Formula  Case  Theory  Remark  Result
dissociation of adsorbed Mo(cyclo[C(CH₂CH₂)CHCHCHCH]) into Mo* and cyclo[C(CH₂CH₂)CHCHCHCH]* on Mo(110)  -  harmonic transition-state theory on optB88-vdW//rev-vdW-DF2  the same calculation in rev-vdW-DF2 missed its lab check on barriers; an adsorbate's ring lies on the surface, and has nearly left its metal; the barrier may be far too high, as the path may not begin at the reactant's lowest pose  log10 of the forward rate constant in s⁻¹ (200 °C) 7.6; log10 of the forward rate constant in s⁻¹ (300 °C) 8.5; log10 of the forward rate constant in s⁻¹ (400 °C) 9.1
dissociation of adsorbed CH₃C(CH₂)OH into adsorbed CH₃C(CH)OH and H on Ir(100)  -  harmonic transition-state theory on rev-vdW-DF2  this method missed its lab check on barriers  log10 of the forward rate constant in s⁻¹ (200 °C) 10.6; log10 of the forward rate constant in s⁻¹ (300 °C) 11.0; log10 of the forward rate constant in s⁻¹ (400 °C) 11.3; log10 of the backward rate constant in s⁻¹ (300 °C, per site at unit coverages) 7.3; log10 of the reaction probability per collision from the gas (300 °C) 0.0
the reaction Mo(cyclo[CCHCHCHCH])(Cp)* → Mo(Cp)* + cyclo[CCHCHCHCH]* on Si-terminated hexagonal MoSi2(10-11)  -  harmonic transition-state theory on RPBE//rev-vdW-DF2  the saddle has no imaginary mode on a rigid slab  log10 of the forward rate constant in s⁻¹ (200 °C) 10.0; log10 of the forward rate constant in s⁻¹ (300 °C) 10.5; log10 of the forward rate constant in s⁻¹ (400 °C) 10.8; log10 of the backward rate constant in s⁻¹ (300 °C, per site at unit coverages) 7.8
the reaction Ni(iPr-amd)2* → Ni(iPr-amd)* + iPr-amd* on Ni/Si-terminated NiSi(111) precovered with 2.6 H per nm²  1.54 nm² cell, iPr-amd: N,N'-diisopropylacetamidinate  harmonic transition-state theory on RPBE//rev-vdW-DF2  the layer rearranges into a higher form than its reference, and a lower one may exist; may be too fast, as any rise to the separated fragments isn't counted  log10 of the forward rate constant in s⁻¹ (200 °C) 12.6; log10 of the forward rate constant in s⁻¹ (300 °C) 12.6; log10 of the forward rate constant in s⁻¹ (400 °C) 12.6; log10 of the reaction probability per collision from the gas (300 °C, if the layer doesn't block it) -10.3
the reaction PH2* → PH* + H* on Rh(100)  -  harmonic transition-state theory on r2SCAN+rVV10//rev-vdW-DF2  the same calculation in rev-vdW-DF2 missed its lab check on barriers; the saddle is mainly another motion than the bond's breaking  log10 of the forward rate constant in s⁻¹ (200 °C) 12.4; log10 of the forward rate constant in s⁻¹ (300 °C) 12.4; log10 of the forward rate constant in s⁻¹ (400 °C) 12.4; log10 of the backward rate constant in s⁻¹ (300 °C, per site at unit coverages) -2.2
the reaction Al(Me-amd)I* → Al(Me-amd)* + I* on Al-terminated NiAl(100)  Me-amd: N,N'-dimethylacetamidinate  harmonic transition-state theory on rev-vdW-DF2  this method missed its lab check on barriers  log10 of the forward rate constant in s⁻¹ (200 °C) 8.2; log10 of the forward rate constant in s⁻¹ (300 °C) 9.0; log10 of the forward rate constant in s⁻¹ (400 °C) 9.6; log10 of the backward rate constant in s⁻¹ (300 °C, per site at unit coverages) 6.9
the reaction CH3CHCH2N(CH3)CH3* → CH3CHCH2* + N(CH3)2* on Al-terminated Ni2Al3(10-11)  -  harmonic transition-state theory on RPBE//rev-vdW-DF2  -  log10 of the forward rate constant in s⁻¹ (200 °C) 4.0; log10 of the forward rate constant in s⁻¹ (300 °C) 5.9; log10 of the forward rate constant in s⁻¹ (400 °C) 7.3; log10 of the backward rate constant in s⁻¹ (300 °C, per site at unit coverages) -5.8
reaction Hf(CH3)2Cp2* → Hf(cyclo[CCHCHCHCH])(CH3)2(Cp)* + H* on Si-terminated HfSi(210) (axes b < c < a)  -  harmonic transition-state theory on RPBE//rev-vdW-DF2  -  log10 of the forward rate constant in s⁻¹ (200 °C) 1.4; log10 of the forward rate constant in s⁻¹ (300 °C) 3.4; log10 of the forward rate constant in s⁻¹ (400 °C) 4.8; log10 of the reaction probability per collision from the gas (300 °C) -15.5